Simulation summary

Formula	Symmetry	Theory	Bulk modulus [GPa]
Al1 Co1 Cu1 Ti1	#47	DFT (PBEsol)	167
Cd1 Mg1 P1 Sb3 Si2	#1	PET-OMat-S (machine-learned potential)	48